We ran HSE06 on Al₃CrLa₃Ge₂ (P-62m, no. 189) (remark: doubtful: it includes the strain energy of another functional's geometry) and found that its E_f is -0.67 eV per atom.
We ran HSE06 on the (001) surface of Ni₆PdFe₂ (C2/m, no. 12) (thickness t = 21.4 Å) and found that its net spin moment is 1.30 μB per atom.
We ran MACE-MPA-0 (machine-learned potential) on InSbTe₃ (P2/m, no. 10) (remark: doubtful: it includes the strain energy of another functional's geometry) and found that its E_f is -0.21 eV per atom.
When the (010) surface of Rh₅Cr (Cmmm, no. 65) (thickness t = 16.8 Å) is calculated with r²SCAN+rVV10, the calculated band gap is 0.00 eV.
When the point defect Nb_In in D019 InTi₃ (P6₃/mmc, no. 194) (1 out of 6) is calculated with PBEsol, the ΔE_sub is 1.25 eV.
When the (11-20) surface of GaAl3P3As (P3m1) (7.8 Å film) is calculated with HSE06, the calculated band gap is 2.55 eV.
When the (100) surface of CoZrSi₃ (Cmmm, no. 65) (thickness t = 3.8 Å) is calculated with PBEsol, the E_surf is 2.00 J m⁻².
We ran PBEsol on the (100) surface of WTiO4 (P21212) (9.3 Å film) and found that its VBM depth below vacuum is 5.22 eV.
When Au₁₂MoCr₂ (I4/m, no. 87) is calculated with PBEsol+DMFT, the largest local d moment surviving at long times in the paramagnet is 4.438 μB and the highest instantaneous on-site magnetic moment of the d electrons is 4.506 μB.
We ran PBEsol on the point defect V_As× (site 1 of 2) in In₅N₂PAs₂ (Cm, no. 8) (30-atom supercell) and found that its average nearest-neighbor outward relaxation at the defect site is -0.278 Å and its largest displacement magnitude among host-lattice atoms is 0.440 Å.
When the (110) surface of NiPdCo₃Fe₅ (P4mm, no. 99) (thickness t = 3.8 Å) is calculated with vdW-DF (remark: doubtful: it includes the strain energy of another functional's geometry), the E_surf is 2.04 J m⁻².
When the point defect Mg_Ta (6-fold site) in AlTa₄C₃ MAX phase (doped with 4.17% magnesium) is calculated with HSE06, the electronic DOS in a window of about ±0.4 eV centered on the Fermi energy is 0.203 states/eV per atom.
We ran PBEsol on the (110) surface of CuY₂O₄ (Cmce, no. 64) (thickness t = 12.3 Å) and found that its electronic DOS in a window of about ±0.2 eV centered on the Fermi energy is 0.191 states/eV per atom.
When the (11-20) surface of ZnCu₂RuY₄ (R-3m, no. 166) (thickness t = 12.2 Å) is calculated with vdW-DF2, the E_vac − EF is 3.62 eV.
We ran LDA on the (010) surface of Rb₂H₂Te (C2/c, no. 15) (thickness t = 11.8 Å) (remark: doubtful: it includes the strain energy of another functional's geometry) and found that its E_surf is 0.24 J m⁻².
We ran PBEsol on the (100) surface of AuCuCs₂Br₆ (I4/mmm, no. 139) (thickness t = 3.8 Å) and found that its electron affinity (EA) is 5.06 eV.
We ran HSE06 on the (100) surface of HfCaS₃ (Pnma, no. 62) (thickness t = 10.4 Å) and found that its E_surf is 0.66 J m⁻².
We ran PET-OMAD-S (machine-learned potential) on In₂GeSTe₂ (I4mm, no. 107) and found that its E_f is -0.27 eV per atom.
We ran r²SCAN on the point defect Ag_Ti in D022 Al₃Ti (I4/mmm, no. 139) (1 out of 16) and found that its unit cell dimension a is 3.837 Å, its c-axis length is 8.522 Å, its avg. dopant–NN distance (12 neighbors) is 2.864 Å and its atomic volume change ΔΩ/Ω0 is 0.246 %.
We ran r²SCAN+D3(BJ)-ATM on ZrPdSi (Pnma) and found that its calculated energy of the lowest unoccupied state relative to the highest occupied state is 0.000 eV.
We ran PBEsol on NbVO₄ (Pmma, no. 51) (remark: doubtful: the moment doesn't fit the electron count, so bands are partly filled on this k-mesh) and found that its electronic DOS in a window of about ±0.4 eV centered on the Fermi energy is 0.336 states/eV per atom, its spin polarisation of the electronic states near the Fermi level is 65.28 % and its highest spin moment of any atom is 1.244 μB.
We ran HISS on the (010) surface of Zn₃HgSTe₃ (Amm2, no. 38) (thickness t = 21.2 Å) and found that its electron affinity (EA) is 4.69 eV.
When the point defect Cd_Cu (next to 6 Hf and 3 Zn) in ZnCuHf (P31m, no. 157) (1 out of 9) is calculated with r²SCAN, the ΔE_sub is 1.13 eV.
When the (11-20) surface of AlBNP (P3m1, no. 156) (thickness t = 7.9 Å) is calculated with r²SCAN, the VBM depth below vacuum is 5.34 eV.